First-principles data

With DFT (PBE), we obtain for the neutral point defect Li_Al (site 1 of 2) in Li2AgAl3O6 (C2/m) (calculated in a cell of 36 atoms) (remark: doubtful) a net spin moment of the cell of 2 μB.